Calculations on the reaction O-SiH(NMe2)2* + O3 → O-SiH(NMe2)(NMeCH2-OOOH)* (oxidant's insertion; following O-H* + SiH(NMe2)3 → O-SiH(NMe2)2* + HNMe2; the grafted Si is bonded to one O of the surface) on α-cristobalite SiO2(101) with single silanols (one OH per surface Si) at 4.9 per nm² (1.63 nm² cell) with rev-vdW-DF2//r2SCAN+rVV10 (remark: not checked against measurements; a higher saddle may lie on the way; one determinant describes ozone poorly; the saddle covers only a later part of the step; the saddle may be that of another motion) yield an Ea from the start of the path of 0.08 eV, a transition-state energy relative to the separated reactants of -1.26 eV, a reverse barrier of 0.73 eV and a max(Ej − Ei) over all states i and later states j of the reaction path of 0.08 eV. With ωB97M-V//r2SCAN+rVV10 with a CCSD(T) cluster correction, we obtain for the etch step (*Si)2(*SiH)SiH + HBr(g) → (*Si)2SiHBr + *SiH2 (HBr breaking the Si-Si dimer bond) on dimer-reconstructed Si(100)-(2×1) surface with each dimer atom capped by one H (1.18 nm² cell) (remark: r2SCAN+rVV10 missed its lab check on barriers) an activation energy from the adsorbed state of 1.40 eV, a transition-state energy relative to the separated reactants of 1.24 eV, a reverse barrier of 2.24 eV and a largest cumulative energy rise between any state and a later one on the reaction pathway of 1.40 eV.